Calculated properties

## sphalerite-type AlN with B and Y occupying 8.33% and 8.33% of the cation sublattice, respectively, σ = 0, single SQS configuration, Al40B4Y4N48
DFT (PBEsol) results
remark: not checked against measurements
unit-cell dimension a: 4.385 Å

## amorphous In-Ga oxide (In:Ga = 3:1), Ga atom (with a share of the trapped electrons; neighbours O at 1.86, 1.92 and 2.02 Å; nearest metal In at 2.68 Å; 2.37 Å from the defect) at interstitial H (charge -1; as a hydroxyl; nearest metals Ga at 2.3 Å, Ga at 2.4 Å, In at 2.8 Å, In at 3.0 Å and In at 3.1 Å)
r2SCAN meta-GGA results
remark: such values missed their lab check; a learned potential made the glass; it may ionize in a larger cell; metals trap two of the electrons, and in HSE06 such forms are almost never as stable as charge +1
⁷¹Ga quadrupolar coupling constant C_Q: -16.7 MHz
ηQ: 0.61

## cubic yttrium oxide, N_O-F_O pair, charge +1, spin 1/2, about C1 symmetry, nucleus: Y with 4 O at 2.16 to 2.30 Å, 1 N at 2.31 Å and 1 F at 2.53 Å, 2.31 Å from the atom with the most spin
HSE06 hybrid DFT results
net spin within the atom's Voronoi cell: -0.004 electrons
l = 0 projected spin population in the atom's PAW sphere: -0.002 electrons
site-projected net spin of p character (PAW sphere): -0.004 electrons
d-orbital spin population in the atom's PAW sphere: -0.006 electrons
f-electron spin density integrated over the atomic PAW sphere: 0.003 electrons

## clean m-HfO2(-111), C atom (in C6H18N3Zr; bonded to 3 H and N; one of 6 alike) of the adsorbed product of the step Zr(NMe2)4 → Zr(NMe2)3* + NMe2*, adsorbed at an areal density of 0.76/nm²
r²SCAN ΔSCF on r²SCAN+rVV10 geometries results
remark: its lab check passed, but had no case like this; the product may have lower forms
BE(C 1s) relative to E_vac of the surface prior to adsorption (single-line experimental calibration): 290.77 eV

## second transition state in the aqueous cleavage of the Ge-Ge bond of Ge(OH)3-GeH3 (a cluster model of germanium) by water (helped by NH3), 3 further explicit waters, etchant at 1 mol/L, associative path; at this point: Ge-Ge breaks
B3LYP-D4/C-PCM results
d(Ge–Ge) for the bond to the leaving group: 3.438 Å
imaginary frequency magnitude: 54 cm-1

## polar Pca2₁ ZrO2 containing Sr on 6.25% of cation sites together with compensating O-site vacancies on 3.12% of O sites, epitaxially strained to the (111) plane of the polar phase at 0% biaxial strain, in its own lowest-energy orientation, single Zr30Sr2O62 SQS
r²SCAN+rVV10 results
remark: not checked against measurements
energy referenced to the polar Pca21 film: 0.0 meV per formula unit

## cubic rhodium (space group No. 225), under uniaxial tension along [211], all other stress components relaxed
r2SCAN meta-GGA results
remark: run without spin, though a magnetic state lies lower at the highest stress; past the first instability in r2SCAN
transverse strain along [01-1] at 10% tensile strain: -2.1 %
transverse strain along [01-1] at 12.5% tensile strain: -2.5 %
transverse strain along [01-1] at 15% tensile strain: -3.0 %
transverse strain along [01-1] at 17.5% tensile strain: -3.4 %

## Hf on In's site near the interface of amorphous HfO2 on amorphous In2O3, 1.6 Å into the amorphous In2O3 from interface 1, at a site bonded to 6 O
HISS results
remark: one site in one model; shallow levels aren't counted
lowest-formation-energy charge state across the whole amorphous In2O3 band gap: 1 e

## cubic OsAl (space group No. 221), Ti_Al, chemical potentials bounded by the elemental phases or spontaneous vacancy formation, competing compounds not considered
optB86b-vdW on r²SCAN geometries results
remark: not checked against measurements
solution energy of Ti under Os-rich conditions, relative to bulk Ti: -1.67 eV
solution energy of Ti under Al-rich conditions, relative to bulk Ti: -0.93 eV

## metal-insulator-metal stack (monoclinic HfO2(001), Ti3AlC(001) electrodes), Hf atom (bonded to 7 O at 2.02 to 2.32 Å; bonded to the added O; 3.0 Å into the monoclinic HfO2(001) from the electrode's outer plane) at interstitial O (1.9 Å into the monoclinic HfO2(001) from the electrode's outer plane) in a stack
r2SCAN meta-GGA results
remark: one small model of the interface; the stack's own moments are left out
net atomic charge of Hf from Bader analysis of the ground state: 2.72 e
electron gain on the core-hole atom in bands within about 1 eV of the Fermi level: 0.67

## bare W(100), one impact of a neutral 25 eV He atom, incident along the normal, on a line that passes 1.81 Å from W at the top and 1.89 Å from W at the top, slab at 0 K, depths below the host's highest atom, negative above it
r²SCAN molecular dynamics results
remark: one trajectory, not a mean
shortest projectile–atom distance in the 169.1 fs snapshot: 3.92 Å

## an In vacancy near the interface of pseudomorphic In0.5Ga0.5As on InP(001), 0.8 Å into the InP from interface 1, at a site bonded to 2 As + 2 P
r2SCAN meta-GGA results
remark: one site in one model; the defect moves or rebonds away from this site; a broken-symmetry spin state; the same calculation in HSE06 missed its lab check
effective U for charge state -1: -0.20 eV

## 4H-silicon carbide (space group No. 186), Cl_C-B_C pair, 4H polytype, charge -1, spin 1/2, on the hexagonal site of C and the quasi-cubic site of C, about C1 symmetry, nucleus: Si with 4 C at 1.89 to 1.90 Å and 1 Si at 2.64 Å, 2.64 Å from the atom with the most spin
DD-PBE0 on HSE06 geometries results
remark: the isotropic part lacks core polarization
isotropic part of the ²⁹Si hyperfine tensor: -13.2 MHz
silicon-29 dipolar hyperfine coupling constant (A∥ − A_iso)/2: -1.45 MHz

## layered-hexagonal Al0.75Sc0.25N (constrained flat) with O at a 6.25% anion-site fraction and cation vacancies at a 2.08% cation-site fraction for charge balance, epitaxial constraint: wurtzite-phase (0001), biaxial strain -1%, single quasirandom configuration, Al35Sc12N45O3
HSE06 on r²SCAN+rVV10 geometries results
remark: this method missed its lab check
calculated VBM–CBM gap (counting any defect levels): 3.08 eV

## gas-phase ligand exchange between Rh(CH3)F5 and Al(CH3)3 to form Rh(CH3)2F4 and Al(CH3)2F
ωB97M-V//ωB97X-D3(BJ) results
Eckart transmission coefficient κ of the highest transition state at 100 °C on the quartet path: 1
Eckart transmission coefficient κ of the highest transition state at 200 °C on the quartet path: 1
Eckart transmission coefficient κ of the highest transition state at 300 °C on the quartet path: 1
Eckart transmission coefficient κ of the highest transition state at 400 °C on the quartet path: 1

## gallium phosphide, Zn_Ga-Zn_Ga pair, charge -1, spin 1/2, about C2v symmetry, nucleus: Ga with 4 P at 2.36 to 2.38 Å, 5.91 Å from the atom with the most spin, mean of 2 alike
r²SCAN on HSE06 geometries results
remark: probably depends on the cell's size
net spin within the atom's Voronoi cell: 0.009 electrons

## shorted FeCAP made of (001)-oriented Pca21 Hf0.5Zr0.5O2 and W(110) electrodes, 8 cation planes, ordered alloy film, bcc W strained in-plane to the film, monodomain with abrupt interfaces, P from cubic fluorite, top electrode's first atomic layer swapped entirely for Ru, up-polarized (toward the top interface)
LDA on r²SCAN+rVV10 geometries results
remark: not checked against measurements; an electrode reconstructed
through-thickness electric field in the film (positive along P, negative against it): 4.7 MV/cm

## clean Ir(111), band of the C-H stretch of CH bonded to two C and Ru (5 modes per cell) at the reacting site after the step RuCp2 → Ru(C5H5)* + C5H5*, A_cell = 1.0 nm²
rev-vdW-DF2 results
remark: such values missed their lab check in r2SCAN+rVV10; the product may have lower forms
intensity-weighted average harmonic wavenumber: 3154 cm-1

## chlorine incorporated in place of oxygen in an amorphous In-Zn-O network (In-to-Zn ratio of 5 to 1)
r2SCAN meta-GGA results
remark: a learned potential made the glass; not checked against measurements; a lower hop is often missed; one hop doesn't show how mobile it is
σ(Ea) over sites, lowest single hop of Cl, q = +1: 0.70 eV

## A-lanthanum oxide, Hf_La-Hf_La pair, charge -1, spin 1/2, about C1 symmetry, nucleus: La with 7 O at 2.31 to 2.79 Å, 3.84 Å from the atom with the most spin
DD-PBE0 on HSE06 geometries results
remark: this charge is never the stable one; the cell is far too small for this state; the isotropic part lacks core polarization
isotropic part of the ¹³⁹La hyperfine tensor: 20.8 MHz
axial component T of the ¹³⁹La A-tensor (A∥ = a_iso + 2T): -0.40 MHz

## O vacancy near the interface of amorphous Al2O3 on monolayer WSe2, z = 4.1 Å into a-Al2O3 (z = 0 at interface 1), bonding neighbors: 4 Al
HISS results
remark: one site in one model; one charge is only metastable; the same calculation in HSE06 missed its lab check
thermodynamic charge transition level ε(+1/0) relative to the valence band maximum of monolayer WSe2: 1.92 eV

## Ga-Zn-O in the amorphous phase (Ga:Zn at. ratio 5:1), Ga atom (bonded to 6 O at 1.92 to 2.01 Å), defect-free quenched configuration #4
r2SCAN meta-GGA results
remark: such values missed their lab check; a learned potential made the glass
⁷¹Ga quadrupolar coupling constant C_Q: 2.6 MHz
ηQ: 0.86

## cubic indium oxide, Ru_In, at the In site with 6 O neighbors (average distance 2.18 Å), spin moment 2 μB in the +1 charge state and 1 μB in the 0 charge state
HISS results
remark: such values missed their lab check
optical ionization energy (vertical) for electron detrapping from charge 0: 1.62 eV

## F monomer on Mo(211)
transition-state theory on PBEsol with r²SCAN+rVV10's prefactor results
remark: the same calculation in r2SCAN+rVV10 missed its lab check on barriers
jump rate per path in the next-easiest direction after the easiest at 25 °C: 2.3e-06 s⁻¹
jump rate per path in the next-easiest direction after the easiest at 100 °C: 0.012 s⁻¹
jump rate per path in the next-easiest direction after the easiest at 250 °C: 220 s⁻¹
jump rate per path in the next-easiest direction after the easiest at 400 °C: 50000 s⁻¹

## α-quartz silica, H_i-C_Si pair, M_tot = 0 μ_B at q = +1, M_tot = 1 μ_B at q = 0, metastable state at q = +1
HSE06 + one-dimensional multiphonon theory results
remark: it has rearranged away from the named sites; one charge is never the lowest (negative U); one vibration describes it poorly; such values missed their lab check badly, and real capture can be far faster
direct MPE hole capture cross section at 300 K (initial charge 0): 6.2e-22 cm²
direct MPE hole capture cross section at 150 K (initial charge 0): 5.5e-22 cm²
direct MPE hole capture cross section at 450 K (initial charge 0): 1.3e-21 cm²
hole trapping coefficient at 300 K via direct multiphonon emission, trap charge state 0 prior to capture: 3.5e-15 cm³/s
Ea of the hole-capture cross-section σp(T) around 300 K (initial charge state q = 0): 0.03 eV

## aqueous cleavage of the Si-Si bond of SiF-Si across the dimer of a nine-atom cage cut from Si(100) and capped with H (a cluster model of silicon) by water, associative mechanism, in pure water, 3 extra water molecules treated explicitly
PBE0-D3(BJ)/SMD//B3LYP-D4 results
remark: this method missed its lab check
G(product complex) − G(separated reactants) at 25 °C: -61.8 kJ/mol

## amorphous In-Ga-Zn oxide (In:Ga:Zn = 2:1:3), O atom (bonded to 2 In, 1 Ga and 1 Zn; 3.93 Å from the defect) at interstitial H (charge -1; as a hydroxyl; nearest metals Ga at 2.3 Å, In at 2.7 Å, Zn at 2.7 Å, In at 2.9 Å and In at 3.0 Å)
HSE06 on r²SCAN geometries results
remark: such values missed their lab check; a learned potential made the glass; the structure isn't a minimum in HSE06; it may ionize in a larger cell; metals trap two of the electrons, and in HSE06 such forms are almost never as stable as charge +1
electric quadrupole coupling constant C_Q of the O-17 nucleus: -2.09 MHz

## gaseous TiCl2(NEt2), name: dichloro(diethylamido)titanium
binary-encounter-Bethe (BEB) theory on G0W0 levels//ωB97X-D3(BJ) results
remark: not checked against measurements
total electron-impact ionization cross section Q_ion(70 eV): 24.5 Å²
total electron-impact ionization cross section Q_ion(100 eV): 23.7 Å²
total electron-impact ionization cross section Q_ion(200 eV): 18.7 Å²
total electron-impact ionization cross section Q_ion(500 eV): 10.9 Å²
total electron-impact ionization cross section Q_ion(1000 eV): 6.62 Å²

## gaseous NbH2F3
ωB97X-D3(BJ) results
dipole moment μ: 0.02 D

## H2O2/HCl oxidation of the Ge-H bond in the germanium cluster model Ge(GeH3)3-H, in water, 1 mol dm⁻³ preassociated etchant, 3 further water molecules treated explicitly, oxidation in one elementary step
ωB97M-V/C-PCM//B3LYP-D4 results
remark: this method missed its lab check; the change with temperature is unreliable; ωB97M-V's barriers for Ge and SiGe are far above those from measured etch rates
log10(k_Eyring/s⁻¹) per bond at 80 °C with 1 mol/L pre-associated etchant: -8.8

## polar Pca2₁ ZrO2 containing Tb on 12.5% of cation sites together with compensating O-site vacancies on 3.12% of O sites, σ = 0, single SQS configuration, Zr28Tb4O62
r²SCAN+rVV10 results
remark: a more distorted form of the stress-free polar phase is lower
mean static relative permittivity at constant strain: 26.4
long-axis (a) static dielectric constant, strain-clamped: 20.7
εb at fixed strain (static): 25.8
static relative permittivity εr along the polar c-axis at constant strain: 32.5

## Ga-Zn-O in the amorphous phase (Ga:Zn at. ratio 2:1), O atom (bonded to 2 Ga and 1 Zn; to 2 Ga and 2 Zn without the defect; 3.85 Å from the defect) at interstitial H (charge +1; as a hydroxyl; nearest metals Zn at 2.4 Å, Zn at 2.5 Å, Ga at 2.6 Å, Zn at 2.7 Å and Ga at 3.0 Å)
r2SCAN meta-GGA results
remark: not checked against measurements; a learned potential made the glass; includes a lasting rearrangement of the glass; without the cell's charged background, about 0.2 eV higher per unit of positive charge; with the core hole its sign may differ
initial-state O 1s core-level binding energy shift relative to the O average in the defect-free film: 0.14 eV
initial-state contribution to the O 1s binding energy shift, referenced to the same atom with no defect present: 0.03 eV